First-principles data

Q: What does DFT-r2SCAN give for TaGe in Immm?
A: The density of states within about 0.2 eV of the Fermi energy is 0.207 states/eV per atom, the avg. Fermi velocity v_F is 4.256 10⁵ m/s and the E − E(P213) is 70.46 meV/atom.

Q: What does DFT-HSE06 give for B11 TiAg (ε_[110] = -1.6%, uniaxial) (remark: doubtful)?
A: The density of states within about 0.2 eV of the Fermi energy is 0.284 states/eV per atom and the avg. Fermi velocity v_F is 5.274 10⁵ m/s.

Task: estimate the MACE-MPA-0 (machine-learned potential) result for Mn14RuCo in P4/mmm.
Answer: lowest ω_opt(Γ) (< 0 if imaginary) -31.13 cm⁻¹

Task: estimate the Stillinger-Weber (force field) result for CdZnSe2 in P3m1.
Answer: mean atomic volume 25.1 Å³ per atom

Q: What does HSE12s give for CsCl-type lanthanum monoantimonide in Pm-3m?
A: The calculated bandgap is 0.00 eV.
In experiments on LaSb (NaCl type, Fm-3m), the band gap is 0 eV (a metal, no gap).

Task: estimate the DFT-HSE06 result for Mg2HgZnS4 in P3m1.
Answer: mean atomic volume 22.8 Å³ per atom

Q: What does BEEF-vdW give for LiOsF6 in R-3?
A: The magnetic moment is 0.38 μB/atom.

Task: estimate the DFT-HSE06 result for MnNi4 in I4/m (remark: doubtful: it includes the strain energy of another functional's geometry).
Answer: formation energy -0.13 eV per atom

Task: estimate the DFT-r2SCAN result for Au4Zn4Ge in I4/mmm (on the lattice of Au4Ag4Ge).
Answer: density of states within about 0.2 eV of the Fermi energy 0.284 states/eV per atom, C11 33.30 GPa, C12 119.8 GPa, C13 67.72 GPa, C33 88.91 GPa and C44 -7.50 GPa

Task: estimate the DFT-PBEsol result for Hf3Co6B3Si2Ge in Fmm2.
Answer: mean atomic volume 11.5 Å³ per atom

Task: estimate the DFT (LDA) result for InGa3P2As2 in Cm.
Answer: calculated lowest direct bandgap 0.716 eV

Task: estimate the DFT-PBEsol result for CuFeO2 (copper(I) ferrite) in C2/m.
Answer: d_min(O–first shell) 1.815 Å and largest O–ligand distance in the first coordination shell 2.050 Å